{"compound": "low-density a-InGaZnO4 (ρ = 5.53 g/cm³)", "system": "Ga atom (neighbours O at 1.82, 1.84 and 1.87 Å; H at 1.62 Å; nearest metal Ga at 3.06 Å; 1.62 Å from the defect) at an O vacancy holding two H (charge +2; as one H on metal and a hydroxyl; the missing O was bonded to 3 In and 1 Ga; nearest metals Ga at 1.9 Å, In at 2.3 Å, In at 2.4 Å, In at 2.6 Å and In at 3.5 Å)", "method": "LAK ΔSCF on r²SCAN geometries", "remark": "not checked against measurements; a learned potential made the glass; includes a lasting rearrangement of the glass; without the cell's charged background, about 0.2 eV higher per unit of positive charge", "core-level Ga 2p binding-energy shift (relative to its element's mean in the defect-free film) [eV]": 0.37}